Computed values

Compound & Symmetry & System & Functional & Remark & Magnetization M [Bohr magnetons per atom] \\
\hline
monoclinic Fe4CoNi & No. 6 & [100]–[010] shear strain: +6.75% & rSCAN & - & 2.22 \\
Mn2W2O7 & C2/m & - & PBE+U & - & 0.00 \\
orthorhombic Hf2TiVO8 & No. 35 & - & PBEsol & - & 0.08 \\
TlCoTiF7 & Cmcm & - & PBE+U & - & 0.30 \\
trigonal Cu2CdSnO4 & No. 164 & pressure: 4 GPa & PBEsol+D3(BJ) & - & 0.00 \\
tetragonal vanadium dioxide & No. 136 & at the lattice parameters of NbO2 & AM05 & - & 0.33 \\
CuCrHfSe4 & P2/m & +2% uniaxial strain along [001] & PBEsol & - & 0.42 \\
HfCrNbN3 & I4mm & on the lattice of HfTiNbN3 & LAK & - & 0.39 \\
MnCuSSe & - & 2D sheet & r2SCAN & not the ground state & 1.00 \\
tetragonal Co3Ir & No. 123 & at the lattice parameters of Co3Cu & PBE & - & 1.01 \\
tetragonal SbCrO3 & No. 99 & pressure: 6 GPa & PBE & - & 0.59 \\
trigonal MoVS3Se & No. 156 & +1.5% [1-100] uniaxial strain, lateral dimensions fixed & vdW-DF2 & - & 0.14 \\
orthorhombic WOsFeB2 & No. 58 & - & PBE & - & 0.00 \\
tetragonal ZrVN2 & No. 123 & - & WC & doubtful & 0.23 \\
trigonal Cs2AuMnCl6 & No. 164 & pressure: 8 GPa & LAK & - & 0.40 \\
TiBr3 & - & sheet & LDA & - & 0.25 \\